DFT results

compound, symmetry, system, method, remark, ⁶⁹Ga quadrupole coupling constant [MHz], net spin within the atom's Voronoi cell [electrons]
β-Ga2O3, C2/m, "Cd on Ga's site, charge 0, spin 1/2, on the Ga site with 6 O at a mean 2.00 Å, about C1 symmetry, nucleus: Ga with 6 O at 1.94 to 2.03 Å, 2.02 Å from the atom with the most spin", PBEsol on HSE06 geometries, -, 7.84, -0.002
wurtzite GaN, P63mc, "S on N's site next to a vacancy of Ga, charge +1, spin 3/2, about C3v symmetry, nucleus: Ga with 4 N at 1.94 to 1.95 Å, 3.49 Å from the atom with the most spin, mean of 3 alike", PBEsol on HSE06 geometries, the ground state is unsure, 2.01, -0.001